the aqueous cleavage of the Si-H bond of Si(SiH3)3-H (a cluster model of silicon) by OH⁻, 2 further explicit waters, etchant at 1 mol/L, associative path by DLPNO-CCSD(T)/CBS//B3LYP-D4 plus ωB97M-V/SMD solvation (remark: this method missed its lab check; the change with temperature is unreliable) => log₁₀(k$_{TST}$/s⁻¹) per bond (80 °C, [etchant] = 1 M) 0.3
aqueous cleavage of the Si-H bond of SiH-H on an edge of a ten-atom cage cut from silicon and capped with H, as on a (100) face (a cluster model of silicon) by acid hydrolysis with H3O⁺, 3 additional explicit water molecules, 1 M etchant, direct pathway without adduct formation by ωB97M-V/C-PCM//B3LYP-D4 (remark: this method missed its lab check; the change with temperature is unreliable; probably too high, as the hydronium must stay beside the bond) => log₁₀(k$_{TST}$/s⁻¹) per bond (80 °C, [etchant] = 1 M) -9.5, log₁₀(k$_{TST}$/s⁻¹) per bond (160 °C, [etchant] = 1 M) -7.1
the aqueous cleavage of the Si-O bond of Si(OH)3-OB(OH)3⁻ (a cluster model of borosilicate glass) by water (helped by NH3), 3 further explicit waters, etchant at 1 mol/L, associative path by PBE0-D3(BJ)/SMD//B3LYP-D4 (remark: this method missed its lab check; the change with temperature is unreliable) => log₁₀(k$_{TST}$/s⁻¹) per bond (80 °C, [etchant] = 1 M) 1.5
the aqueous cleavage of the Si-N bond of Si(OH)3-NHSiH3 (a cluster model of silicon nitride) by H3PO4, 2 further explicit waters, etchant at 1 mol/L, associative path by ωB97M-V/C-PCM//B3LYP-D4 (remark: this method missed its lab check; the change with temperature is unreliable; ωB97M-V's Si-N barriers are far below those from measured etch rates) => log₁₀(k$_{TST}$/s⁻¹) per bond (80 °C, [etchant] = 1 M) 6.0, log₁₀(k$_{TST}$/s⁻¹) per bond (160 °C, [etchant] = 1 M) 5.4
the aqueous oxidation of the Si-H bond of SiH(GeH3)2-H (a cluster model of SiGe) by H2O2 with HF, 3 further explicit waters, etchant at 1 mol/L, its parts already together, multistep oxidation by r2SCAN-D4/SMD//B3LYP-D4 (remark: this method missed its lab check; the change with temperature is unreliable) => decadic logarithm of the Eyring–Polanyi rate per bond in s⁻¹ at 80 °C with the pre-formed etchant complex at 1 mol dm⁻³ -7.5
aqueous cleavage of the Si-O bond of Si(CH$_{2}$OH)(OH)$_{2}$-OSiH$_{3}$ (a cluster model of a low-k film or a silane's monolayer) by HF, 1 M etchant, 3 more waters treated explicitly, associative channel by r2SCAN-D4/SMD//B3LYP-D4 (remark: this method missed its lab check; the change with temperature is unreliable) => log₁₀(k$_{TST}$/s⁻¹) per bond (80 °C, [etchant] = 1 M) 5.3
the aqueous cleavage of the Si-Si bond of Si(SiH3)2(OH)-SiH3 (a cluster model of silicon) by NH3, 3 further explicit waters, etchant at 1 mol/L, associative path by r2SCAN-D4/SMD//B3LYP-D4 (remark: this method missed its lab check; the change with temperature is unreliable; rough, as its top isn't a saddle) => log₁₀(k$_{TST}$/s⁻¹) per bond (80 °C, [etchant] = 1 M) -6.3
Si-C bond-breaking step in wet etching of low-k SiCOH (modeled by the Si(OH)$_{3}$-CH$_{3}$ cluster) by aqueous HF$_{2}$⁻, without additional explicit water molecules, etchant 1 mol L⁻¹, associative route by PBE0-D3(BJ)/SMD//B3LYP-D4 (remark: this method missed its lab check; the change with temperature is unreliable; B3LYP-D4 and ωB97M-V disagree, so the saddle may be misplaced; with so few waters the barrier may be far off) => log₁₀(k$_{TST}$/s⁻¹) per bond (80 °C, [etchant] = 1 M) -9.0
cleavage of the Ge–H bond in the Ge(GeH$_{3}$)(SiH$_{3}$)$_{2}$–H cluster model of SiGe by HF$_{2}$⁻ in aqueous solution, 3 additional explicit water molecules, 1 M etchant, direct pathway without adduct formation by ωB97M-V/C-PCM//B3LYP-D4 (remark: this method missed its lab check; the change with temperature is unreliable; ωB97M-V's barriers for Ge and SiGe are far above those from measured etch rates) => log₁₀(k$_{TST}$/s⁻¹) per bond (80 °C, [etchant] = 1 M) -9.6
NH$_{3}$-mediated W–O bond scission in the WO$_{3}$ model cluster WO$_{2}$(OH)-OWO$_{2}$OH in water, 3 additional explicit H₂O, etchant at 1 mol L⁻¹, path starting with binding of the new group at the metal center by LC-ωPBE-D3(BJ)/SMD//B3LYP-D4 (remark: this method missed its lab check; the change with temperature is unreliable; the metal has fewer neighbors than in many solids, so may react far more easily than its film; the metal may hold too few waters; ωB97M-V's barriers on metals are below measured ones; forms with a further bridge, which can be much lower, were left out) => log₁₀(k$_{TST}$/s⁻¹) per bond (80 °C, [etchant] = 1 M) 4.3
the aqueous cleavage of the Ge-O bond of Ge(GeH3)3-OH (a cluster model of germanium) by F⁻, 3 further explicit waters, etchant at 1 mol/L, associative path by ωB97M-V/SMD//B3LYP-D4 (remark: this method missed its lab check; rough, as its top isn't a saddle) => log₁₀(k$_{TST}$/s⁻¹) per bond (25 °C, [etchant] = 1 M) -0.7, log10 of the dilute-limit bimolecular TST rate constant per bond in M⁻¹ s⁻¹ at 25 °C -0.7
H$_{3}$O⁺-assisted aqueous reaction of HF with the low-k SiOCH model cluster Si(CH$_{3}$)$_{2}$(OH)-OSiH$_{3}$ that breaks the Si–O bond, 3 extra explicit H2O, [preassociated etchant] = 1 M, direct route, no adduct by ωB97M-V/SMD//B3LYP-D4 (remark: this method missed its lab check; the change with temperature is unreliable) => decadic logarithm of the Eyring–Polanyi rate per bond in s⁻¹ at 80 °C with the pre-formed etchant complex at 1 mol dm⁻³ -0.5